First-principles data

| Compound | System | Method | Remark | Result |
|---|---|---|---|---|
| Br-doped Mo(110) (one substitutional Br in the topmost layer) | Br does not stay on-site when relaxed | r2SCAN+rVV10 on rescaled rev-vdW-DF2 geometries | the same calculation in rev-vdW-DF2 missed its lab check on pure metals | Br_Mo defect formation energy with chemical potentials fixed by gas-phase HBr minus ½ H2 for Br and the elemental solid for Mo -1.37 eV; segregation energy relative to the equivalent site 4.4 Å below the surface (negative if this site is favored) -5.25 eV |
| Ni/Si-terminated NiSi(010) with one Ni atom 5.0 Å below the surface replaced by Ru | unit cell with b < a < c | RPBE on rescaled rev-vdW-DF2 geometries | the same calculation in rev-vdW-DF2 missed its lab check on pure metals | formation energy of substitutional Ru on the Ni site, referenced to solid Ru and ferromagnetic solid Ni 0.00 eV |
| Sc-terminated ScSi(010) with one Si atom 2.1 Å below the surface replaced by B | axes c < a < b | r2SCAN+rVV10 on rescaled rev-vdW-DF2 geometries | the same calculation in rev-vdW-DF2 missed its lab check on pure metals; run without spin, though it may be magnetic | energy change on replacing one silicon atom with boron drawn from gaseous BH3 less 3/2 H2, the removed atom going to solid silicon -0.07 eV |
| Ag substituting for one Si atom at a depth of 4.4 Å in Si-terminated tetragonal WSi2(112) | - | RPBE on rescaled rev-vdW-DF2 geometries | the same calculation in rev-vdW-DF2 missed its lab check on pure metals | E_f(Ag_Si) with respect to solid Ag and Si 3.00 eV |
| Si-terminated TaSi2(10-12) with one Ta atom 3.3 Å below the surface replaced by N | N does not stay on-site when relaxed | rev-vdW-DF2 | this method missed its lab check on pure metals | energy change on replacing one tantalum atom with nitrogen drawn from gaseous NH3 less 3/2 H2, the removed atom going to solid tantalum 4.05 eV; segregation energy relative to the equivalent site 4.2 Å below the surface (negative if this site is favored) -0.72 eV |
| Hf in place of one Al atom in the top plane of the Al/Co-terminated CoAl(110) surface | - | RPBE on rescaled rev-vdW-DF2 geometries | the same calculation in rev-vdW-DF2 missed its lab check on pure metals | E_f(Hf_Al) with respect to solid Hf and Al -0.07 eV; segregation energy relative to the equivalent site 4.1 Å below the surface (negative if this site is favored) -0.63 eV |
| substitutional N at the Ti site 2.8 Å below the Si/Ti-terminated C54-TiSi2(131) surface | nitrogen atom shifts off its nominal site on relaxing, crystal axes a < b < c | RPBE on rescaled rev-vdW-DF2 geometries | the same calculation in rev-vdW-DF2 missed its lab check on pure metals | energy change on replacing one titanium atom with nitrogen drawn from gaseous NH3 less 3/2 H2, the removed atom going to solid titanium 4.25 eV; segregation energy relative to the equivalent site 4.6 Å below the surface (negative if this site is favored) -0.35 eV |
| single Sb dopant replacing a host atom 3.7 Å under the Cu(110) surface | - | r2SCAN+rVV10 on rescaled rev-vdW-DF2 geometries | the same calculation in rev-vdW-DF2 missed its lab check on pure metals | energy change on replacing one copper atom with antimony drawn from gaseous SbH3 less 3/2 H2, the removed atom going to solid copper -0.61 eV |
| N in place of one Rh atom 3.3 Å below the Si-terminated MnP-type RhSi(011) surface | axes b < a < c, N relaxes off the site | BEEF-vdW on rescaled rev-vdW-DF2 geometries | the same calculation in rev-vdW-DF2 missed its lab check on pure metals | energy change on replacing one rhodium atom with nitrogen drawn from gaseous NH3 less 3/2 H2, the removed atom going to solid rhodium 3.52 eV |
| S substituting for one Ni atom 5.2 Å beneath the (100) surface of ferromagnetic Ni | - | RPBE on rescaled rev-vdW-DF2 geometries | the same calculation in rev-vdW-DF2 missed its lab check on pure metals | substitution energy with S referenced to gas-phase H2S minus H2 and Ni to ferromagnetic bulk Ni 0.91 eV |
| Si-terminated hexagonal MoSi2(10-11) with one Mo atom 1.2 Å below the surface replaced by Zn | Zn does not stay on-site when relaxed | r2SCAN+rVV10 on rescaled rev-vdW-DF2 geometries | the same calculation in rev-vdW-DF2 missed its lab check on pure metals | E_f(Zn_Mo) with respect to solid Zn and Mo 1.87 eV; segregation energy relative to the equivalent site 4.6 Å below the surface (negative if this site is favored) -1.72 eV |
| substitutional In at a lattice site 0.7 Å below the stepped Ir(211) surface | In does not stay on-site when relaxed | rev-vdW-DF2 | this method missed its lab check on pure metals | energy change on replacing one iridium atom with indium drawn from gaseous InH3 less 3/2 H2, the removed atom going to solid iridium -3.48 eV; segregation energy relative to the equivalent site 4.6 Å below the surface (negative if this site is favored) -2.21 eV |
| Si-terminated NiSi2(111) with one Ni atom 3.8 Å below the surface replaced by In | - | rev-vdW-DF2 | this method missed its lab check on pure metals; metastable, as a structure with a displaced host atom lies over 1 eV lower | In_Ni defect formation energy with chemical potentials from gas-phase InH3 minus 3/2 H2 for In and the ferromagnetic elemental solid for Ni 2.70 eV |
| Al_Ru antisite 4.3 Å below the Al-terminated RuAl(100) surface | - | BEEF-vdW on rescaled rev-vdW-DF2 geometries | the same calculation in rev-vdW-DF2 missed its lab check on pure metals | E_f(Al_Ru) with respect to solid Al and Ru 0.18 eV |
| Sb in place of one W atom 1.5 Å below the W(100) surface | - | RPBE on rescaled rev-vdW-DF2 geometries | the same calculation in rev-vdW-DF2 missed its lab check on pure metals | energy change on replacing one tungsten atom with antimony drawn from gaseous SbH3 less 3/2 H2, the removed atom going to solid tungsten 0.86 eV; segregation energy relative to the equivalent site 4.6 Å below the surface (negative if this site is favored) -0.73 eV |
| single Si dopant replacing a host atom 4.5 Å under the Ti(0001) surface | - | rev-vdW-DF2 | this method missed its lab check on pure metals; magnetic, but relaxed without spin | E_f(Si_Ti) with respect to solid Si and Ti -1.75 eV |
| substitutional magnesium on an tantalum site in a-Ru37Ta37N26 | avg. over sites | r2SCAN | not checked against measurements; a learned potential made the glass; only 2 sites gave a value | substitutional defect formation energy (bulk Mg and bulk Ta reservoirs) 0.97 eV |
| substitutional titanium on an ruthenium site in a-Ru80P20 | avg. over sites | r2SCAN | not checked against measurements; a learned potential made the glass | substitutional defect formation energy (bulk Ti and bulk Ru reservoirs) -1.91 eV |
| F_Si defect in the topmost plane of the Si-terminated (021) surface of ZrSi2 | axes c < a < b, F relaxes off the site | BEEF-vdW on rescaled rev-vdW-DF2 geometries | the same calculation in rev-vdW-DF2 missed its lab check on pure metals | F_Si defect formation energy with chemical potentials fixed by gas-phase HF minus ½ H2 for F and the elemental solid for Si -1.65 eV; segregation energy relative to the equivalent site 5.6 Å below the surface (negative if this site is favored) -2.88 eV |
| Co/Si-terminated CoSi(100) with one Co atom 3.0 Å below the surface replaced by S | S does not stay on-site when relaxed | rev-vdW-DF2 | this method missed its lab check on pure metals; the clean slab may be magnetic | substitution energy with S referenced to gas-phase H2S minus H2 and Co to ferromagnetic bulk Co 3.26 eV |
| substitutional Zn on one Si site 2.7 Å below the Si-terminated IrSi(011) surface | unit cell with b < a < c | RPBE on rescaled rev-vdW-DF2 geometries | the same calculation in rev-vdW-DF2 missed its lab check on pure metals | E_f(Zn_Si) with respect to solid Zn and Si 1.64 eV; segregation energy relative to the equivalent site 4.5 Å below the surface (negative if this site is favored) -0.08 eV |
| one Sc atom occupying the Al lattice site 2.5 Å below the Al/Sc-terminated (111) face of Al3Sc | - | BEEF-vdW on rescaled rev-vdW-DF2 geometries | the same calculation in rev-vdW-DF2 missed its lab check on pure metals | E_f(Sc_Al) with respect to solid Sc and Al 0.68 eV; segregation energy relative to the equivalent site 4.9 Å below the surface (negative if this site is favored) -0.10 eV |
| Si-terminated NbSi2(10-12) with one Nb atom 1.2 Å below the surface replaced by C | C does not stay on-site when relaxed | rev-vdW-DF2 | this method missed its lab check on pure metals; metastable, as the impurity lies over 1 eV lower away from the site | E_sub (C from CH4(g) − 2 H2(g), Nb to Nb(s)) 5.67 eV; segregation energy relative to the equivalent site 4.1 Å below the surface (negative if this site is favored) -1.13 eV |
| Hf-doped Al(111) (one substitutional Hf in the topmost layer) | - | RPBE on rescaled rev-vdW-DF2 geometries | the same calculation in rev-vdW-DF2 missed its lab check on pure metals | E_f(Hf_Al) with respect to solid Hf and Al -0.55 eV; segregation energy relative to the equivalent site 4.7 Å below the surface (negative if this site is favored) 0.52 eV |